Calculated properties

Formula; Space group; System; Functional; Redness a* less yellowness b*
ScCo2Ge2; I4/mmm; wavelength: 633, thickness: 10; PBEsol; 10